We ran rev-vdW-DF2 on Si2Cl6* dissociation to SiCl2SiCl3* + Cl* on the (112) face of Si-terminated tetragonal MoSi2 carrying 1.8 C6H6 per nm² (1.65 nm² surface supercell) and found that its breaking Si-Cl bond distance at the TS is 2.10 angstrom, its modulus of the imaginary harmonic frequency of the transition structure on a rigid slab is 98 1/cm, its net charge on the adsorbate at the saddle point (Bader partitioning) is -0.29 e and its ZPE correction to Ea,fwd is -0.02 eV.

When Si2Cl6* dissociation to SiCl2SiCl3* and Cl* on the Co/Si-terminated CoSi(100) surface with 13.7 preadsorbed Si atoms per nm² (1.17 nm² surface supercell) is calculated with rev-vdW-DF2, the breaking Si-Cl bond distance at the TS is 2.15 angstrom, the modulus of the imaginary harmonic frequency of the transition structure on a rigid slab is 59 1/cm, the net charge on the adsorbate at the saddle point (Bader partitioning) is -0.38 e and the ZPE correction to Ea,fwd is -0.02 eV.